cubic C3H3LiMnO6 [P2_13]
functional: r²SCAN+U+rVV10
average partial charge on lithium by Bader partitioning: 0.92 e
average partial charge on manganese by Bader partitioning: 1.61 e
average partial charge on hydrogen by Bader partitioning: 0.04 e
average partial charge on carbon by Bader partitioning: 1.74 e
average partial charge on oxygen by Bader partitioning: -1.31 e